Simulation summary

Calculations on rhombohedral Sn3Si4C3 (No. 160) (biaxial ε∥ = +3%, (0001) plane) with HSE06 yield a mean atomic volume of 18.6 A^3/atom.
With r2SCAN+D3(BJ), we obtain for As2Se3 (P-3m1) (+2.4% biaxial strain in the (0001) plane) an E_strain of 10.36 meV/atom and a mean in-plane normal stress in the tension-positive convention of 2.867 GPa.
Calculations on tetragonal CdCu4 (No. 87) with PET-OMAD-S (machine-learned potential) yield a bulk modulus B of 132 GPa.
With PBEsol, we obtain for cubic VMo (No. 221) (superlattice period 1 + 1) a mean atomic volume of 14.0 A^3/atom.